When Ga1 O2 Tl1 (space group I4̄2d) is calculated with HSE, the calculated band gap is 3.46 eV. When Ba1 Mg2 P2 (space group P3̄m1) is calculated with r²SCAN, the calculated Kane energy parameter of the lowest vertical band-to-band transition is 2.58 eV. When Mo1 Nb2 O8 (space group P2₁/c) is calculated with r2SCAN+rVV10, the average volume per atom is 12.0 Å³ per atom. When YAgCu4O8 (space group I-4) is calculated with r²SCAN, the shear modulus μ is 52 GPa and the Young modulus is 139 GPa.